Q: What does DFT-r2SCAN give for interstitial Ni diffusion in zincblende gallium antimonide (charge state 0)?
A: The ΔE_m for three-dimensional migration is 0.46 eV.

Q: What does DFT-HSE06 give for As migration by the interstitial mechanism in GaP (F-43m) (zinc-blende, charge +1)?
A: The ΔE_m for 3D migration is 0.89 eV.

Q: What does DFT-HSE06 give for interstitial Co diffusion in bulk 2H-tungsten disulfide (charge state +1, unpaired electrons: 2)?
A: The E_m in the (0 0 1) plane is 0.54 eV.

Q: What does RPA+ on HSE06's orbitals give for interstitial P diffusion in zincblende aluminum arsenide (charge state -1)?
A: The ΔE_m for three-dimensional migration is 1.00 eV.

Q: What does DFT-r2SCAN give for Co migration by the interstitial mechanism in WSe2 (P63/mmc) (bulk 2H, charge 0, unpaired electrons: 1) (remark: At the lowest form or the saddle a carrier is only weakly bound, and spreads over much of the supercell)?
A: The E_m in the (0 0 1) plane is 1.01 eV and the upper bound for the barrier height of long-range 3-D migration is 2.03 eV.

Task: estimate the DFT-HSE06 result for interstitial Cu diffusion in rhombohedral lanthanum aluminate (charge state +1).
Answer: ΔE_m for 3D migration 1.07 eV

Task: estimate the HSE06 on a learned potential's paths result for vacancy-mediated Al self-diffusion in monoclinic aluminum niobate (C2/m, #12) (ion charge: 3, path: the easiest).
Answer: diffusion energy barrier 1.81 eV

Q: What does DFT-r2SCAN give for interstitial H diffusion in fcc rhodium?
A: The ΔE_m for 3D migration is 0.37 eV.

Task: estimate the DFT-HSE06 result for interstitial Fe diffusion in ordered crystalline IGZO (charge state +3, unpaired electrons: 5).
Answer: E_m along [0 1 0] 1.16 eV

Q: What does r2SCAN+U on a learned potential's paths give for vacancy-mediated O self-diffusion in vanadium dioxide(M1) (P2₁/c, #14) (ion charge: -2, path: the easiest)?
A: The diffusion energy barrier is 0.60 eV.

Task: estimate the DFT-r2SCAN result for interstitial Ru diffusion in 3C-silicon carbide (charge state +2) (remark: this method missed its lab check).
Answer: ΔE_m for three-dimensional migration 3.18 eV

Task: estimate the DFT-HSE06 result for the N–vacancy pair moving on the O sublattice in polar orthorhombic hafnium oxide (charge state +1).
Answer: E_m along [0 0 1] 1.30 eV and highest saddle-point energy for solute jumps 1.30 eV

Task: estimate the DFT-HSE06 result for interstitial Ag diffusion in corundum alumina (charge state +1).
Answer: E_m in the (0 0 1) plane 1.54 eV

Q: What does DFT-r2SCAN give for interstitial S diffusion in ordered ferroelectric Hf₀.₅Zr₀.₅O₂ (charge state +2)?
A: The E_m along [1 0 0] is 1.39 eV, the upper bound to the energy barrier for 2D migration in the (0 1 0) plane is 1.59 eV and the upper bound for the barrier height of long-range 3-D migration is 1.71 eV.

Q: What does DFT-HSE06 give for interstitial Ar diffusion in α-quartz germanium dioxide (charge state 0)?
A: The E_m along [0 0 1] is 0.23 eV.

Q: What does CCSD(T) embedded in RPA+ give for interstitial La diffusion in zincblende indium phosphide (charge state +3)?
A: The ΔE_m for three-dimensional migration is 0.94 eV.

Q: What does RPA+ on r2SCAN's orbitals give for the N–vacancy pair moving on the O sublattice in rocksalt magnesium oxide (charge state -1) (remark: this method missed its lab check)?
A: The ΔE_m for three-dimensional migration is 5.36 eV.

Task: estimate the DFT-r2SCAN result for interstitial vanadium diffusion in zircon-type hafnium silicate (charge state +2, unpaired electrons: 3).
Answer: E_m along [0 0 1] 1.07 eV and upper bound for the barrier height of long-range 3-D migration 3.17 eV

Task: estimate the DFT-HSE06 result for Al migration by the interstitial mechanism in Sc2O3 (Ia-3) (bixbyite, charge +3).
Answer: ΔE_m for 3D migration 1.76 eV

Q: What does DFT-r2SCAN give for interstitial Au diffusion in orthorhombic yttrium fluoride (charge state +3)?
A: The ΔE_m for 3D migration is 1.62 eV.

Task: estimate the DFT-HSE06 result for Ca migration by the vacancy mechanism in Ga2O3 (C2/m) (β-phase, on Ga's site, paired with a vacancy of Ga, charge -4) (remark: The guest and the vacancy have formal charges of one sign, so they may repel, and be kept together only by the definition; In r2SCAN a form with the empty site further from the guest, or the host further rearranged, lies up to 0.5 eV below the lowest compact form; The r2SCAN search in 90 sites also met a path whose top is at only about 1.8 eV).
Answer: E_m along [0 1 0] 2.16 eV and highest saddle-point energy for solute jumps 1.60 eV

Q: What does DFT-HSE06 give for interstitial K diffusion in wurtzite gallium nitride (charge state +1)?
A: The E_m in the (0 0 1) plane is 0.52 eV.

Task: estimate the DFT-r2SCAN result for S migration by the vacancy mechanism in BN (F-43m) (zinc-blende, on N's site, paired with a vacancy of N, charge +2).
Answer: ΔE_m for 3D migration 7.34 eV and highest saddle-point energy for solute jumps 5.54 eV

Q: What does r2SCAN on a learned potential's paths give for vacancy-mediated Mg self-diffusion in MgIrGa₂ (P2₁/c, #14) (path: the easiest)?
A: The diffusion energy barrier is 1.92 eV.